Simulation summary

formula, symmetry, case, theory, remark, result, lab value
CaF2, Pmc21, "(010) surface, 12.5 Å film", DFT-PBEsol, -, calculated band gap 5.78 eV, bulk CaF2 (Fm-3m): band gap = 12.1 eV (bulk)
BaPbSSe, #160, "calcium substitutional on barium, 1 in every 7 substituted", WC, doubtful: it includes the strain energy of another functional's geometry, ΔE_sub 0.03 eV, -
ordered GaSb0.25As0.75, #215, -, DFT-r2SCAN, -, calculated density 5.360 g/cm3; average nearest-neighbor distance 2.493 Å; a-axis length 5.787 Å; mean interatomic distance between gallium and its 4 nearest neighbouring atoms 2.507 Å, -
Co3Al2Fe, P-3m1, -, DFT-PBE, -, N(E) within ~0.4 eV of E_F 0.421 states/eV per atom; spin polarisation of the electronic states near the Fermi level 19.65 %; largest local spin magnetic moment μ_spin 2.678 Bohr magnetons, -
Ni2AgTe4, #227, -, DFT-PBEsol, -, mean atomic volume 23.7 Å^3/atom, -
gadolinium mononitride (GdN), #225, "(001) face, 19.7 Å thick", DFT-PBEsol, doubtful, N(E) within ~0.2 eV of E_F 0.034 states/eV per atom; spin polarisation of the electronic states near the Fermi level 72.70 %, -
titania (TiO2), #65, "bismuth substitutional on titanium (site 2 of 2), +3% biaxial strain in the (110) plane, 1/8 doping", DFT-PBEsol, doubtful, total spin magnetic moment of the cell 0.477 Bohr magnetons; largest local spin magnetic moment μ_spin 0.083 Bohr magnetons, -
GaAlSbBi, R3m, "(11-20) surface, 6.7 Å film", MACE-MPA-0 (machine-learned potential), -, specific surface energy 0.38 J m-2, -
Si3Ge3N8, R3, "neutral N vacancy (next to 2 Ge and 1 Si), 28-atom cell, from the pure elements", PET-OMat-S (machine-learned potential), -, formation enthalpy 2.83 eV, -
MgGaN, P4/nmm, "(100) surface, 7.9 Å film", DFT-PBE, doubtful: it includes the strain energy of another functional's geometry, specific surface energy 1.31 J m-2, -
ZrSSe, -, 2D form, PW91, doubtful, E_vac − E_CBM 5.23 eV, -
B19 MoIr (100) surface, -, 13.4 Å thick, DFT-PBE, -, N(E) within ~0.2 eV of E_F 0.775 states/eV per atom, -
GaAl2N3, #36, "sulfur substitutional on nitrogen (next to 2 Al and 2 Ga), 1 in every 18 substituted", SCAN, doubtful: it includes the strain energy of another functional's geometry, ΔE_sub 4.12 eV, -
ordered Sn0.2Si0.8C, #160, "neutral tin on the silicon site (site 3 of 4), 40-atom supercell, referenced to the pure elements", DFT-PBEsol, -, formation enthalpy 2.64 eV, -
δ3-molybdenum mononitride, -, -, DFT-PBEsol, -, a-axis length 5.678 Å; unit cell dimension c 5.628 Å, "a = 5.725, c = 5.608 Å (hexagonal, N superlattice)"
PbSiGe2 (11-20) surface, #160, 8.3 Å thick, DFT-PBEsol, -, workfunction 4.60 eV, -
rock-salt sodium fluoride (110) surface, #225, 11.3 Å thick, HSE06@PBE, -, calculated band gap 6.98 eV, bulk NaF (Fm-3m): band gap = 11.5 eV (approximate value)
TiTa (100) surface, #65, 8.1 Å thick, EAM (force field), -, specific surface energy 1.94 J m-2, -
cadmium germanium nitride (CdGeN2), #156, -, DFT-PBEsol, without LO-TO splitting, maximum zone-center phonon frequency (no LO-TO splitting) 822 cm-1, -
MoS2, -, sheet, DFT-r2SCAN, -, ionisation energy 6.11 eV, -
TaMoS2Se2, P3m1, "N substituting for S (next to 3 Ta), 1 in 8", optB88-vdW, -, ΔE_sub 0.87 eV, -
TaAsP, C2/m, "(110) surface, 12.3 Å film", DFT-r2SCAN, -, specific surface energy 1.48 J m-2, -
L10 NiFe, P4/mmm, "(110) surface, 10.5 Å film", DFT-PBEsol, -, specific surface energy 2.81 J m-2, -
MgCdF4, P4/mmm, "neutral Mg vacancy, 24-atom cell", DFT-PBEsol, -, mean radial displacement of the defect's first coordination shell (positive outward) 0.252 Å; greatest distance moved by any host atom 0.253 Å, -